DFT results

formula & symmetry & method & result \\
\hline
monoclinic Ba2PdP3 (barium palladium phosphide) & P21/c & r²SCAN+rVV10 & elastic constant (C44) 30.5 GPa; elastic constant (C55) 26.3 GPa; elastic constant (C66) 31.7 GPa; elastic constant (C15) -1.1 GPa; elastic constant (C25) -11.3 GPa; elastic constant (C35) -3.5 GPa \\
orthorhombic Y-Co-Ir-Al compound Y2CoIrAl & Imm2 & r2SCAN & elastic constant (C44) 27.3 GPa; elastic constant (C55) 49.7 GPa; elastic constant (C66) 44.5 GPa \\
TlHPO3 & P21/c & r2SCAN & elastic constant (C11) 33.0 GPa; elastic constant (C12) 14.8 GPa; elastic constant (C13) 13.4 GPa; elastic constant (C22) 38.9 GPa; elastic constant (C23) 19.5 GPa; elastic constant (C33) 22.6 GPa \\
C9H12N4O & P21 & r²SCAN+rVV10 & elastic constant (C44) 6.1 GPa; elastic constant (C55) 10.4 GPa; elastic constant (C66) 6.7 GPa; elastic constant (C15) -5.2 GPa; elastic constant (C25) -2.2 GPa; elastic constant (C35) -1.5 GPa \\